Relaxed structures from a DFT study of one Cl atom on free-standing monolayer 1H-WSe2 with one Se vacancy in the upper face

They can include metastable forms, forms that only their symmetry keeps from distorting, and reference structures, such as a clean host or a free molecule. Many lattices were held, and may come from another functional. Learned potentials proposed many of the starting structures, and made any amorphous part.

A sheet (1 Cl, 53 Se and 27 W atoms, net moment 1 μB), relaxed in r2SCAN+rVV10:
81
Lattice="14.869 8.5846 0 -14.869 8.5846 0 0 0 17" pbc="T T F"
Se 0.028 0.019 6.791
Se -1.673 2.823 6.894
Se 1.656 2.85 6.87
Se -4.964 2.868 6.873
Se 4.956 2.862 6.874
Se -6.618 5.729 6.876
Se -3.312 5.729 6.865
Se -0.007 5.708 6.873
Se 3.304 5.717 6.876
Se 6.611 5.723 6.871
Se 9.915 5.726 6.866
Se -11.573 8.595 6.869
Se -8.266 8.588 6.876
Se -4.96 8.586 6.875
Se -1.653 8.579 6.876
Se 1.652 8.574 6.874
Se 4.957 8.583 6.875
Se 8.265 8.59 6.873
Se 11.569 8.602 6.865
Se -6.608 11.449 6.871
Se -3.3 11.447 6.871
Se 0.001 11.436 6.87
Se 3.307 11.438 6.863
Se 6.604 11.449 6.877
Se -1.639 14.3 6.856
Se 1.607 14.311 6.89
Se 4.94 14.31 6.873
W 1.636 0.945 8.527
W -6.613 3.821 8.538
W -3.329 3.836 8.535
W 0.001 3.794 8.531
W 3.304 3.809 8.539
W 6.61 3.817 8.536
W -11.583 6.691 8.53
W -8.274 6.679 8.536
W -4.959 6.677 8.538
W -1.66 6.667 8.536
W 1.647 6.665 8.536
W 4.96 6.674 8.536
W 8.263 6.681 8.532
W -9.919 9.542 8.539
W -6.611 9.543 8.536
W -3.306 9.542 8.535
W 0.002 9.531 8.535
W 3.303 9.537 8.536
W 6.611 9.537 8.536
W 13.275 9.455 8.512
W 9.911 9.551 8.537
W -4.953 12.402 8.531
W -1.645 12.394 8.534
W 1.658 12.37 8.531
W 4.943 12.399 8.535
W -3.29 15.266 8.517
W -0.056 15.35 8.503
Cl 0.061 0.043 10.207
Se -1.662 2.817 10.166
Se -4.963 2.868 10.202
Se 1.647 2.855 10.196
Se 4.959 2.863 10.202
Se -6.619 5.729 10.199
Se -3.309 5.728 10.209
Se -0.008 5.704 10.195
Se 3.304 5.721 10.198
Se 6.615 5.724 10.198
Se 9.926 5.732 10.187
Se -11.574 8.584 10.196
Se -8.263 8.587 10.198
Se -4.959 8.588 10.198
Se -1.653 8.579 10.195
Se 1.652 8.574 10.198
Se 4.957 8.583 10.197
Se 8.266 8.585 10.198
Se 11.577 8.577 10.193
Se 0.002 11.438 10.197
Se 3.305 11.441 10.207
Se 6.602 11.449 10.196
Se -6.604 11.452 10.197
Se -3.303 11.451 10.196
Se -1.654 14.32 10.196
Se 1.603 14.325 10.16
Se 4.935 14.312 10.194

A sheet (1 Cl, 53 Se and 27 W atoms, net moment 1 μB), relaxed in r2SCAN+rVV10:
81
Lattice="14.869 8.5846 0 -14.869 8.5846 0 0 0 17" pbc="T T F"
Se -0.02 17.143 5.534
Se -1.681 2.814 5.717
Se 1.647 2.818 5.723
Se -0.017 5.705 5.75
Se -11.603 8.587 5.721
Se 11.565 8.589 5.717
Se -1.645 14.289 5.712
Se 1.607 14.288 5.713
Se -6.628 5.704 5.781
Se -3.323 5.692 5.774
Se 3.289 5.7 5.772
Se 6.589 5.703 5.784
Se -8.287 8.571 5.779
Se -4.977 8.563 5.787
Se -1.672 8.567 5.774
Se 1.636 8.562 5.78
Se 4.939 8.566 5.788
Se 8.248 8.568 5.774
Se -9.93 11.429 5.775
Se -6.628 11.426 5.783
Se -3.318 11.428 5.771
Se -0.018 11.421 5.762
Se 3.28 11.427 5.773
Se 6.59 11.425 5.782
Se 9.893 11.427 5.768
Se -4.976 14.287 5.755
Se 4.939 14.286 5.757
W -13.369 9.435 7.311
W 13.325 9.449 7.311
W -0.019 15.371 7.307
W -3.309 3.764 7.421
W -0.02 3.762 7.38
W 3.278 3.787 7.429
W -4.971 6.649 7.444
W -1.666 6.649 7.426
W 1.63 6.642 7.432
W -8.293 6.659 7.434
W 4.935 6.654 7.446
W 8.256 6.66 7.434
W -9.961 9.522 7.428
W -6.634 9.519 7.446
W -3.319 9.524 7.441
W -0.019 9.521 7.435
W 3.282 9.525 7.444
W 6.599 9.518 7.446
W 9.923 9.521 7.42
W -8.283 12.378 7.445
W -4.965 12.389 7.432
W -1.654 12.402 7.415
W 1.617 12.402 7.417
W 4.928 12.388 7.433
W 8.247 12.378 7.44
W -3.287 15.261 7.375
W 3.249 15.258 7.378
Se -1.609 2.729 9.034
Se 1.581 2.744 8.993
Se -11.708 8.563 9.03
Se 11.674 8.568 9.026
Se -1.606 14.39 9.024
Se 1.566 14.39 9.028
Se -6.635 5.704 9.101
Se -3.304 5.674 9.092
Se -0.025 5.658 9.073
Se 3.274 5.686 9.103
Se 6.6 5.707 9.103
Se -8.31 8.565 9.098
Se -4.973 8.563 9.105
Se -1.666 8.557 9.097
Se 1.628 8.556 9.098
Se 4.938 8.568 9.107
Se 8.277 8.566 9.096
Se -9.947 11.416 9.102
Se -6.618 11.434 9.102
Se -0.019 11.446 9.088
Se 6.586 11.434 9.1
Se 9.914 11.414 9.094
Se -3.303 11.453 9.091
Se 3.266 11.453 9.094
Se -4.928 14.314 9.072
Se 4.893 14.311 9.075
Cl 1.37 3.472 11.466

A sheet (1 Cl, 53 Se and 27 W atoms, net moment 1 μB), relaxed in r2SCAN+rVV10:
81
Lattice="14.869 8.5846 0 -14.869 8.5846 0 0 0 17" pbc="T T F"
Cl 0.003 0.93 5.549
Se -0.002 0.027 7.973
Se -4.962 2.876 8.113
Se -1.675 2.862 8.052
Se 1.672 2.862 8.053
Se 4.958 2.876 8.115
Se -9.917 5.734 8.103
Se -6.612 5.735 8.125
Se -3.31 5.731 8.118
Se -0.002 5.734 8.103
Se 3.306 5.731 8.119
Se 6.607 5.735 8.125
Se 9.912 5.734 8.103
Se -11.575 8.618 8.054
Se -8.265 8.6 8.118
Se -4.96 8.594 8.134
Se -1.656 8.593 8.125
Se 1.651 8.593 8.125
Se 4.955 8.595 8.134
Se 8.261 8.6 8.117
Se 11.571 8.618 8.053
Se -0.002 11.448 8.115
Se -6.609 11.456 8.125
Se -3.302 11.453 8.118
Se 3.298 11.453 8.118
Se 6.605 11.457 8.124
Se -1.631 14.306 8.059
Se 1.628 14.306 8.059
W -1.569 0.927 9.654
W 1.565 0.927 9.654
W -0.002 3.78 9.722
W -11.608 6.71 9.722
W 11.604 6.71 9.722
W -0.002 15.354 9.666
W -6.61 3.826 9.784
W -3.294 3.808 9.767
W 3.29 3.808 9.768
W 6.606 3.826 9.785
W -8.274 6.693 9.777
W -4.957 6.681 9.79
W -1.654 6.675 9.778
W 1.649 6.676 9.778
W 4.953 6.681 9.791
W 8.27 6.693 9.777
W -9.94 9.547 9.764
W -0.002 9.548 9.785
W 9.936 9.548 9.763
W -6.618 9.55 9.79
W -3.303 9.553 9.79
W 3.298 9.553 9.79
W 6.614 9.551 9.789
W -4.947 12.417 9.777
W -1.643 12.427 9.767
W 1.639 12.427 9.767
W 4.943 12.417 9.777
Se -1.601 2.776 11.38
Se 1.596 2.776 11.381
Se -4.942 2.861 11.435
Se 4.938 2.861 11.436
Se -6.622 5.735 11.446
Se -3.295 5.708 11.442
Se -0.002 5.68 11.415
Se 3.29 5.709 11.443
Se 6.618 5.735 11.446
Se -9.962 5.76 11.414
Se 9.958 5.761 11.415
Se -11.683 8.6 11.376
Se -8.293 8.597 11.44
Se -1.651 8.584 11.446
Se 1.646 8.585 11.447
Se 8.29 8.598 11.439
Se 11.679 8.6 11.375
Se -6.604 11.465 11.446
Se -3.291 11.478 11.442
Se -0.002 11.473 11.437
Se 3.287 11.478 11.442
Se 6.6 11.465 11.445
Se -1.596 14.407 11.381
Se 1.592 14.407 11.382
Se -4.96 8.595 11.451
Se 4.956 8.596 11.451

A sheet (1 Cl, 53 Se and 27 W atoms, net moment 1 μB), relaxed in r2SCAN+rVV10:
81
Lattice="14.869 8.5846 0 -14.869 8.5846 0 0 0 17" pbc="T T F"
Cl -0.013 0.055 5.485
Se -0.001 0 8.062
Se -1.672 2.845 8.12
Se 1.669 2.847 8.12
Se -11.569 8.607 8.12
Se 11.567 8.606 8.12
Se -1.632 14.298 8.121
Se 1.629 14.299 8.121
Se 4.961 2.864 8.179
Se -9.915 5.723 8.169
Se -6.611 5.724 8.189
Se -3.309 5.719 8.182
Se -0.001 5.721 8.168
Se 3.307 5.72 8.181
Se 6.609 5.725 8.188
Se 9.913 5.724 8.169
Se -8.262 8.589 8.182
Se -4.957 8.584 8.198
Se -1.655 8.582 8.189
Se 1.652 8.582 8.188
Se 4.955 8.584 8.197
Se 8.26 8.589 8.181
Se -6.607 11.446 8.189
Se -3.301 11.444 8.181
Se -0.001 11.439 8.179
Se 3.299 11.443 8.182
Se 6.605 11.445 8.189
Se 9.906 11.448 8.178
W 1.579 0.911 9.728
W 13.288 9.495 9.728
W -0.002 15.345 9.729
W -6.61 3.815 9.848
W -3.293 3.796 9.83
W -0.001 3.768 9.788
W 3.292 3.797 9.83
W 6.608 3.816 9.848
W -11.606 6.7 9.789
W -8.272 6.683 9.842
W -1.653 6.663 9.841
W 1.651 6.664 9.842
W 8.27 6.683 9.842
W 11.604 6.7 9.789
W -9.935 9.537 9.83
W -0.001 9.537 9.848
W 9.933 9.537 9.83
W -4.947 12.406 9.842
W -1.644 12.418 9.83
W 1.641 12.418 9.83
W 4.945 12.405 9.842
W -4.956 6.67 9.854
W 4.954 6.67 9.854
W -6.615 9.54 9.854
W -3.301 9.543 9.854
W 3.298 9.543 9.854
W 6.614 9.539 9.854
Se -1.603 2.765 11.446
Se 1.601 2.766 11.446
Se -11.674 8.589 11.447
Se 11.671 8.588 11.447
Se -1.597 14.398 11.447
Se 1.593 14.398 11.446
Se -4.942 2.852 11.5
Se 4.94 2.853 11.5
Se -9.959 5.748 11.48
Se -6.62 5.724 11.51
Se -3.294 5.697 11.505
Se -0.001 5.67 11.48
Se 3.292 5.698 11.505
Se 6.618 5.725 11.51
Se 9.957 5.749 11.48
Se -8.289 8.587 11.506
Se -4.957 8.584 11.515
Se -1.649 8.573 11.51
Se 1.647 8.573 11.51
Se 4.955 8.584 11.514
Se 8.287 8.587 11.506
Se -6.602 11.455 11.51
Se -3.289 11.468 11.506
Se -0.001 11.463 11.5
Se 3.287 11.468 11.506
Se 6.601 11.454 11.51

A sheet (1 Cl, 53 Se and 27 W atoms, net moment 1 μB), relaxed in r2SCAN+rVV10:
81
Lattice="14.869 8.5846 0 -14.869 8.5846 0 0 0 17" pbc="T T F"
Cl 0 0.861 5.533
Se -0.004 0.028 7.989
Se -4.961 2.878 8.131
Se -1.675 2.864 8.07
Se 1.67 2.864 8.069
Se 4.959 2.878 8.128
Se -9.915 5.736 8.119
Se -6.61 5.737 8.141
Se -3.309 5.732 8.136
Se -0.002 5.735 8.119
Se 3.307 5.733 8.133
Se 6.609 5.738 8.139
Se 9.913 5.737 8.119
Se -11.574 8.621 8.068
Se -8.263 8.602 8.132
Se -4.957 8.596 8.15
Se -1.655 8.594 8.142
Se 1.652 8.594 8.141
Se 4.956 8.597 8.149
Se 8.262 8.603 8.133
Se 11.57 8.622 8.07
Se -0.001 11.449 8.132
Se -6.607 11.459 8.14
Se -3.301 11.455 8.134
Se 3.299 11.455 8.134
Se 6.606 11.458 8.141
Se -1.632 14.309 8.074
Se 1.628 14.309 8.074
W -1.569 0.93 9.671
W 1.565 0.928 9.669
W -0.002 3.782 9.739
W -11.607 6.713 9.737
W 11.605 6.713 9.738
W -0.002 15.358 9.68
W -6.609 3.828 9.801
W -3.293 3.809 9.785
W 3.291 3.81 9.782
W 6.607 3.828 9.799
W -8.273 6.695 9.793
W -4.956 6.683 9.807
W -1.653 6.676 9.795
W 1.651 6.677 9.793
W 4.954 6.683 9.805
W 8.271 6.695 9.793
W -0.001 9.548 9.802
W -9.938 9.55 9.778
W -6.617 9.552 9.805
W -3.301 9.554 9.807
W 3.3 9.554 9.806
W 6.615 9.552 9.806
W 9.937 9.551 9.781
W -4.946 12.419 9.793
W -1.643 12.429 9.783
W 1.64 12.429 9.783
W 4.945 12.419 9.793
Se -1.6 2.777 11.398
Se 1.597 2.777 11.395
Se 4.939 2.864 11.45
Se -0.001 5.681 11.432
Se -9.961 5.763 11.43
Se 9.959 5.763 11.43
Se -11.682 8.604 11.391
Se 11.68 8.603 11.393
Se -1.595 14.411 11.397
Se 1.593 14.412 11.397
Se -4.942 2.863 11.453
Se -6.621 5.737 11.462
Se -3.293 5.71 11.46
Se 3.292 5.71 11.457
Se 6.619 5.737 11.461
Se -8.292 8.6 11.455
Se -4.959 8.597 11.467
Se -1.65 8.585 11.463
Se 1.648 8.585 11.463
Se 4.957 8.596 11.466
Se 8.29 8.6 11.456
Se -6.603 11.467 11.46
Se -3.29 11.48 11.458
Se -0.001 11.474 11.453
Se 3.288 11.48 11.458
Se 6.601 11.467 11.462

A sheet (1 Cl, 53 Se and 27 W atoms, net moment 1 μB), relaxed in r2SCAN+rVV10:
81
Lattice="14.869 8.5846 0 -14.869 8.5846 0 0 0 17" pbc="T T F"
Se -1.665 2.876 6.821
Se 1.655 2.852 6.836
Se -6.612 5.727 6.849
Se -0.003 5.717 6.85
Se 6.609 5.721 6.848
Se 9.915 5.724 6.846
Se -11.571 8.592 6.836
Se -1.653 8.584 6.848
Se 1.653 8.579 6.846
Se 4.958 8.58 6.849
Se 11.555 8.591 6.833
Se -6.611 11.447 6.849
Se -3.302 11.446 6.849
Se 0.004 11.441 6.847
Se 3.305 11.439 6.848
Se 6.609 11.447 6.849
Se -1.653 14.299 6.832
Se 1.661 14.288 6.817
Se -4.958 2.869 6.851
Se 4.954 2.86 6.853
Se -3.311 5.726 6.851
Se 3.303 5.717 6.85
Se -8.267 8.587 6.852
Se -4.96 8.588 6.851
Se 8.262 8.587 6.851
Se 14.852 8.576 6.861
Se 4.952 14.309 6.85
W -1.693 1.007 8.481
W 1.669 0.964 8.496
W -6.611 3.822 8.512
W -3.296 3.817 8.512
W -0.002 3.795 8.504
W 3.294 3.808 8.513
W 6.609 3.817 8.512
W -8.265 6.677 8.511
W -4.963 6.681 8.513
W -1.657 6.676 8.509
W 1.649 6.673 8.509
W 4.957 6.671 8.511
W 8.263 6.673 8.509
W 11.573 6.686 8.499
W -9.925 9.534 8.514
W -6.613 9.542 8.513
W -3.303 9.538 8.51
W 0.004 9.535 8.508
W 3.304 9.531 8.51
W 6.608 9.54 8.511
W 9.918 9.545 8.51
W -4.958 12.403 8.508
W -1.644 12.402 8.506
W 1.657 12.405 8.509
W 4.953 12.397 8.509
W 0.031 15.2 8.475
W 3.286 15.27 8.502
Cl -0.002 0.006 10.059
Se -4.957 2.868 10.171
Se -1.65 2.868 10.183
Se 1.644 2.854 10.174
Se 4.954 2.862 10.172
Se -6.614 5.727 10.176
Se -3.308 5.726 10.172
Se -0.003 5.712 10.164
Se 3.3 5.719 10.171
Se 6.611 5.723 10.174
Se 9.924 5.729 10.165
Se -11.576 8.581 10.175
Se -8.267 8.584 10.173
Se -4.959 8.591 10.173
Se -1.651 8.584 10.171
Se 1.651 8.579 10.173
Se 4.958 8.58 10.172
Se 8.263 8.586 10.168
Se 11.569 8.591 10.162
Se -6.607 11.45 10.174
Se -3.3 11.449 10.167
Se 0.004 11.444 10.167
Se 3.303 11.441 10.17
Se 6.606 11.448 10.172
Se -1.641 14.311 10.156
Se 1.658 14.305 10.18
Se 4.944 14.311 10.164

A sheet (1 Cl, 53 Se and 27 W atoms, net moment 1 μB), relaxed in r2SCAN+rVV10:
81
Lattice="14.869 8.5846 0 -14.869 8.5846 0 0 0 17" pbc="T T F"
Se -1.953 3.61 6.503
Se 1.879 3.055 6.737
Se 0.076 16.638 6.713
Se -11.466 8.486 6.832
Se 0.024 6.048 6.871
Se 3.365 5.831 7.017
Se 9.853 11.431 7.046
Se -9.832 11.455 7.003
Se 1.682 14.123 7.048
Se -6.623 5.736 7.118
Se 6.631 5.737 7.112
Se -3.4 5.945 7.051
Se -8.242 8.573 7.084
Se -4.993 8.638 7.141
Se 4.995 8.613 7.127
Se 8.291 8.574 7.117
Se 11.673 8.566 7.106
Se -1.682 8.701 7.115
Se 1.687 8.682 7.118
Se -6.602 11.445 7.124
Se 3.339 11.418 7.135
Se 6.61 11.437 7.129
Se -1.707 14.137 7.072
Se -4.974 14.269 7.102
Se 4.976 14.258 7.083
Se -3.328 11.427 7.159
Se 0.007 11.426 7.155
Cl -0.418 1.895 7.487
W -0.069 4.083 8.344
W -13.249 9.416 8.264
W -3.353 3.91 8.584
W 3.355 3.863 8.585
W -9.983 9.527 8.641
W -0.031 15.128 8.647
W 1.659 6.715 8.683
W -1.64 6.752 8.689
W 9.981 9.537 8.726
W -3.311 15.198 8.747
W 3.264 15.255 8.652
W -6.601 3.814 8.766
W 6.6 3.81 8.753
W -8.289 6.678 8.759
W -5.005 6.739 8.795
W 4.968 6.695 8.762
W 8.287 6.666 8.781
W 13.478 8.88 8.799
W -3.341 9.549 8.826
W 0.001 9.549 8.805
W 3.349 9.546 8.81
W 6.644 9.537 8.794
W -6.649 9.553 8.796
W -1.659 12.348 8.823
W 1.684 12.339 8.809
W -4.975 12.392 8.81
W 4.962 12.391 8.796
Se -1.592 2.759 10.044
Se 1.492 2.785 9.953
Se -11.821 8.646 10.184
Se 4.862 2.838 10.328
Se -3.281 5.714 10.347
Se -0.003 5.676 10.274
Se 3.271 5.673 10.347
Se -4.868 2.875 10.354
Se -6.642 5.724 10.44
Se 6.603 5.716 10.427
Se -9.982 5.77 10.394
Se 1.67 8.548 10.429
Se -8.384 8.605 10.392
Se -1.658 8.564 10.448
Se 8.34 8.595 10.422
Se -1.631 14.32 10.427
Se 1.628 14.356 10.375
Se 11.671 8.52 10.459
Se -5.012 8.601 10.487
Se 4.996 8.568 10.462
Se -3.329 11.443 10.497
Se 0.018 11.424 10.491
Se 3.339 11.439 10.491
Se -6.66 11.452 10.46
Se 6.639 11.452 10.452
Se -4.951 14.301 10.456

A sheet (1 Cl, 53 Se and 27 W atoms, net moment 1 μB), relaxed in r2SCAN+rVV10:
81
Lattice="14.869 8.5846 0 -14.869 8.5846 0 0 0 17" pbc="T T F"
Cl 10.385 11.115 5.6
Se -14.858 8.577 7.842
Se -1.643 2.829 8.008
Se 1.676 2.827 8.014
Se -11.571 8.6 8.015
Se 11.596 8.592 8.008
Se -1.611 14.303 8.015
Se 1.635 14.304 8.015
Se -9.902 5.716 8.054
Se -6.601 5.725 8.075
Se -3.293 5.713 8.065
Se 0.012 5.715 8.054
Se 3.317 5.709 8.07
Se 6.618 5.716 8.076
Se -8.255 8.585 8.07
Se -4.945 8.579 8.085
Se -1.642 8.579 8.076
Se 1.665 8.576 8.077
Se 4.967 8.577 8.085
Se 8.274 8.579 8.066
Se -9.898 11.441 8.064
Se -6.595 11.439 8.077
Se -3.287 11.442 8.07
Se 0.011 11.435 8.064
Se 3.306 11.44 8.07
Se 6.609 11.437 8.074
Se 9.926 11.437 8.12
Se -4.944 14.301 8.054
W -1.526 0.88 9.607
W -13.323 9.463 9.611
W 0.012 15.391 9.611
W -6.613 3.817 9.739
W -3.266 3.786 9.715
W 0.014 3.764 9.676
W 3.304 3.783 9.717
W -11.589 6.69 9.676
W -8.263 6.678 9.73
W -4.941 6.661 9.739
W -1.64 6.66 9.727
W 1.661 6.657 9.729
W 4.964 6.662 9.741
W 8.281 6.674 9.728
W -9.93 9.534 9.717
W -6.606 9.532 9.741
W -3.288 9.539 9.741
W 0.012 9.534 9.736
W 3.31 9.538 9.741
W 6.629 9.532 9.739
W 9.956 9.519 9.715
W -8.251 12.391 9.736
W -4.935 12.402 9.73
W -1.625 12.415 9.717
W 1.646 12.416 9.717
W 4.954 12.4 9.73
W -3.253 15.274 9.677
Se -1.578 2.742 11.33
Se 1.607 2.744 11.328
Se -11.677 8.58 11.327
Se 11.704 8.579 11.33
Se -1.574 14.404 11.329
Se 1.599 14.406 11.328
Se -4.927 2.844 11.386
Se -9.947 5.742 11.37
Se -6.609 5.722 11.4
Se -3.278 5.688 11.391
Se 0.01 5.664 11.368
Se 3.301 5.687 11.392
Se 6.629 5.717 11.396
Se -8.283 8.582 11.392
Se -4.945 8.577 11.4
Se -1.637 8.569 11.396
Se 1.66 8.568 11.397
Se 4.968 8.577 11.4
Se 8.303 8.578 11.392
Se -9.919 11.429 11.389
Se -6.591 11.447 11.397
Se 6.608 11.446 11.4
Se -3.275 11.466 11.392
Se 0.011 11.459 11.39
Se 3.294 11.466 11.392
Se -4.901 14.328 11.368

A sheet (1 Cl, 53 Se and 27 W atoms, net moment 1 μB), relaxed in r2SCAN+rVV10:
81
Lattice="14.869 8.5846 0 -14.869 8.5846 0 0 0 17" pbc="T T F"
Cl -1.31 2.522 5.565
Se 0.006 17.156 7.871
Se 1.67 2.83 8.041
Se -11.581 8.603 8.046
Se 11.582 8.601 8.046
Se -1.626 14.305 8.048
Se 1.624 14.306 8.047
Se -1.661 2.822 8.107
Se -6.612 5.721 8.111
Se -3.311 5.719 8.099
Se 0.001 5.723 8.079
Se 3.305 5.711 8.101
Se 6.607 5.721 8.11
Se -8.266 8.586 8.103
Se -4.959 8.583 8.116
Se -1.655 8.581 8.109
Se 1.654 8.582 8.107
Se 4.955 8.58 8.117
Se 8.265 8.585 8.103
Se -9.907 11.443 8.094
Se -6.608 11.442 8.11
Se -3.299 11.444 8.103
Se -0.002 11.439 8.096
Se 3.296 11.445 8.104
Se 6.601 11.441 8.11
Se 9.897 11.443 8.094
Se -4.959 14.303 8.085
Se 4.955 14.304 8.086
W 13.344 9.448 9.648
W -13.333 9.467 9.642
W 0 15.39 9.644
W 0.014 3.773 9.704
W 3.295 3.783 9.748
W 11.596 6.693 9.708
W -9.94 9.539 9.748
W 9.94 9.538 9.749
W 1.634 12.419 9.75
W 3.268 15.278 9.708
W -3.316 3.796 9.752
W -8.276 6.678 9.762
W -4.954 6.67 9.773
W -1.65 6.657 9.758
W 1.648 6.662 9.758
W 4.951 6.667 9.773
W 8.273 6.676 9.762
W -6.618 9.535 9.774
W -3.303 9.54 9.773
W 0 9.537 9.767
W 3.3 9.54 9.774
W 6.614 9.535 9.774
W -8.263 12.395 9.768
W -4.947 12.405 9.762
W -1.638 12.418 9.75
W 4.943 12.406 9.763
W 8.257 12.394 9.769
Se 1.596 2.748 11.362
Se -1.596 2.751 11.356
Se -6.62 5.721 11.428
Se -3.293 5.694 11.427
Se 0 5.668 11.4
Se 3.288 5.689 11.421
Se 6.616 5.721 11.429
Se -11.688 8.586 11.358
Se -8.294 8.584 11.425
Se -4.958 8.582 11.435
Se -1.649 8.569 11.426
Se 1.647 8.571 11.427
Se 4.955 8.58 11.435
Se 8.292 8.583 11.423
Se 11.686 8.582 11.362
Se -9.93 11.432 11.422
Se 6.598 11.45 11.43
Se 9.923 11.431 11.427
Se -6.604 11.45 11.429
Se -3.287 11.468 11.425
Se -0.001 11.462 11.422
Se 3.283 11.468 11.424
Se -4.913 14.329 11.403
Se 4.91 14.331 11.404
Se -1.59 14.407 11.361
Se 1.587 14.408 11.361
